First-principles data

Crystal & System & Functional & Remark & Saddle-point energy relative to the neutral dangling bond and H$_2$O at infinite separation [eV] \\
\hline
a Si dangling bond (backed by three O) near the interface of SiO2 on Si0.75Ge0.25(110) strained to Si & 4.3 Å into the amorphous SiO2 from interface 2, total charge 0, reaction: Si• + H2O → Si-OH + H & RPBE & one path at one site in one model; an end point may not be fully relaxed; r2SCAN's zero-point terms may not suit the hybrids; not checked against measurements & 0.62 \\